We ran r2SCAN on a neutral lanthanum-site vacancy in KLaGeSe4 (space group P2_1) (28-atom cell, μ_i = μ_i(pure element)) and found that its formation energy E_f is 8.33 eV.

We ran PET-OMAD-S (machine-learned potential) on tantalum substituting for vanadium (site 3 of 3) in V10Si6C (space group P-31m) (substituted fraction x = 1/20) and found that its substitution energy is -0.17 eV.

When sulfur substituting for nitrogen in GaAlNP (space group Pmc2_1) (substituted fraction x = 1/8) is calculated with r2SCAN (remark: doubtful), the substitution energy is 0.55 eV.

We ran MEAM (force field) on the (110) facet of β′-TiNi2Al (6.2 Å slab) and found that its surface energy is 2.01 J/m².

We ran r2SCAN+rVV10 on Zn substituting for Fe in HfCrFeAl (space group F-43m) (1 in 8) (remark: doubtful) and found that its substitution energy is 1.53 eV.

When the (100) facet of AgTlI2 (space group I4/mcm) (12.3 Å slab) is calculated with sX-LDA, the ionization potential is 6.73 eV.

When N substituting for O (next to 1 Al and 1 Si) in Ca3Al3Si2SbO14 (space group P321) (1 in 42) is calculated with HSE06, the calculated largest eigenvalue gap in the neighborhood of the Fermi level is 3.099 eV, the calculated HOMO-LUMO energy gap ΔE_HL is 3.099 eV, the net spin magnetization integrated over the cell is 1 μ_B and the maximum local spin moment is 0.599 μ_B.

We ran HSE06 on the (010) facet of La2CoPtGe4 (space group Amm2) (8.6 Å slab) and found that its average DOS within approximately ±0.2 eV of the Fermi level is 0.426 states/eV per atom.

When As substituting for Te in MgCd2HgTe4 (space group I-4) (1 in 16) is calculated with HSE06 (remark: doubtful), the net spin magnetization integrated over the cell is 0.494 μ_B and the maximum local spin moment is 0.131 μ_B.

We ran PBEsol on a two-dimensional crystal of TaPdNiTe3 and found that its a-axis length is 3.670 Å, its b-axis lattice constant is 10.94 Å and its height difference Δz between the highest and lowest atoms is 4.021 Å.

We ran PBEsol on Mo3Co (space group Pm-3n) and found that its volume is 14.1 A^3/atom.

We ran HSE06 on sulfur substituting for tellurium (site 3 of 4) in ordered Mg0.2Cd0.8Se0.2Te0.8 (space group Cm) (substituted fraction x = 1/12) (remark: doubtful: it includes the strain energy of another functional's geometry) and found that its substitution energy is -0.60 eV.

When Ti2CN (space group P3m1) is calculated with HSE06, the average DOS within approximately ±0.4 eV of the Fermi level is 0.246 states/eV per atom.

We ran MN15-L on YTiIr2Al (space group I-4m2) and found that its average DOS within approximately ±0.4 eV of the Fermi level is 0.700 states/eV per atom.

When neutral antisite palladium on the silver sublattice (next to 4 Ag and 8 Pd) in Pd6Ag5Sn (space group P2/m) (24 atoms/cell) is calculated with HSE06, the average DOS within approximately ±0.4 eV of the Fermi level is 0.237 states/eV per atom.

When In8SiGe3O4 (space group C2) is calculated with PBEsol, the volume is 21.4 A^3/atom.

When MgY2ZnCd3 (space group Cm) is calculated with PBEsol, the bulk modulus K is 64 GPa.

When the (11-20) facet of BaOsF6 (space group R-3) (7.5 Å slab) is calculated with HSE06 (remark: doubtful: it includes the strain energy of another functional's geometry), the surface energy is 0.16 J/m².

When the (001) facet of CsTl4I5 (space group Immm) (12.5 Å slab) is calculated with LDA, the ionization potential is 5.23 eV.

When platinum substituting for copper in La2CoCuC (space group P4/mmm) (substituted fraction x = 1/6) is calculated with MS0 (remark: doubtful: it includes the strain energy of another functional's geometry), the substitution energy is -1.69 eV.

When Y4SeS2 (space group R-3m) is calculated with HSE06 (remark: doubtful: it includes the strain energy of another functional's geometry), the formation energy per atom is -1.86 eV/atom.

We ran PBEsol on BaYCo4P4 (space group P4/mmm) and found that its bulk modulus K is 122 GPa.

When neutral antisite tungsten on the vanadium sublattice in V4W5 (space group I4/mmm) (27 atoms/cell) is calculated with vdW-DF2, the average DOS within approximately ±0.4 eV of the Fermi level is 0.720 states/eV per atom.

When CsRbTeF6 (space group P3) is calculated with DD-RSH-CAM, the calculated largest eigenvalue gap in the neighborhood of the Fermi level is 9.146 eV and the calculated HOMO-LUMO energy gap ΔE_HL is 9.146 eV.